First-principles data

Within r2SCAN+rVV10, the band of the scissor of NH2 bonded to Hf (mixed with the scissor of NH2 bonded to Hf and Si; scissor of NH2 bonded to Si; 2 modes per cell) at the reacting site before the step N-HfCl(NH2)2* + NH3 → N-Hf(NH2)3* + HCl (earlier: HfCl4 binds at N-H and loses Cl as HCl, then NH3 replaces the grafted group's Cl with NH2, releasing HCl (twice)) on NH2/NH-terminated β-Si3N4(0001) (6.0 NH2 nm⁻², 6.0 NH nm⁻²) (in-plane cell area of 1.5 nm²) (remark: not checked against measurements) is found to have an infrared intensity (per cell, field normal to the surface) of 43 km/mol.
Within harmonic transition-state theory on RPBE//rev-vdW-DF2, the reaction SiH2I2* → SiH2I* + I* on Si-terminated C54-TiSi2(111) precovered with 4.4 CH3CH(CH3)O per nm² (1.36 nm² cell) (remark: the layer has a lower arrangement that the search missed; the surface itself rearranges; counts from the reactant's rearranged layer; the top may be too high, as its layer is in a higher form than the reactant's; the search may have missed a lower arrangement of the layer; getting through the layer probably has a higher barrier; no saddle, and the path may rise further) is found to have a log10 of the reaction probability per collision from the gas (300 °C, if the layer doesn't block it) of -28.0.
Within r2SCAN+rVV10, a shorted capacitor of polar (Pca21) ZrO2 (111) between Ru(0001) electrodes (6 cation planes thick, hcp Ru strained to fit the film, abrupt single-domain model, polarization counted from cubic fluorite, with 1/2 H added for each outermost cation at its top interface, polarized toward the top interface, at the interface that the polarization points toward) (remark: not checked against measurements) is found to have a greatest height of the film's O beyond its outermost cations of 0.85 Å.
Within ωB97X-D3(BJ), the product complex of the gas-phase ligand exchange SiHCl2CH3 + Al(CH3)3 → SiCl2(CH3)2 + AlH(CH3)2 (singlet) is found to have an entropy at 298 K and 1 bar relative to the separated reactants of -167.0 J/(mol K), a Cl-Al distance (additional bond between the two reactants) of 2.56 Å, a Cl-Al Mayer bond order (additional bond between the two reactants) of 0.31 and a total Hirshfeld charge on the first reactant's atoms of 0.06 e.